DFT results

With ωB97X-D3(BJ), we obtain for the product complex of the gas-phase protolysis Rh(EtCp)(CO)2 + N2H4 → Rh(NH2NH)(CO)2 + EtCpH (singlet; EtCpH: 1-ethylcyclopentadiene) a Rh-C distance (bond that the reaction breaks) of 3.61 Å, a Rh-C Mayer bond order (bond that the reaction breaks) of 0.00, a H-N distance (bond that the reaction breaks) of 4.02 Å, a H-N Mayer bond order (bond that the reaction breaks) of 0.00, a Rh-N distance (bond that the reaction forms) of 2.01 Å and a Rh-N Mayer bond order (bond that the reaction forms) of 1.23.
Calculations on the pre-reaction complex of the gas-phase ligand exchange Rh(CH₂CHCH₂)(CO)₂ + Ga(CH₃)₃ → Rh(CH₃)(CO)₂ + Ga(CH₂CHCH₂)(CH₃)₂ (spin-zero state) with ωB97X-D3(BJ) yield a Rh-C distance (bond that the reaction breaks) of 2.16 Å, a Rh-C Mayer bond order (bond that the reaction breaks) of 1.65, a Ga-C distance (bond that the reaction breaks) of 1.99 Å, a Ga-C Mayer bond order (bond that the reaction breaks) of 1.03, a Rh-C distance (bond that the reaction forms) of 3.57 Å and a Rh-C Mayer bond order (bond that the reaction forms) of 0.00.